[r2SCAN meta-GGA] monoclinic CaAg2AlF8 (P2/m): conduction-band effective mass along b = 14 m0, electron effective mass along an axis tilted 11 degrees from [101] = 39 m0
[r²SCAN+U] triclinic Na4MgNi4O10 (P1): electron effective mass at 23° from the normal to the bc plane = 1.4 m0, conduction-band effective mass at 17° to the b direction = 2.0 m0, me* (17° from [001]) = 3.7 m0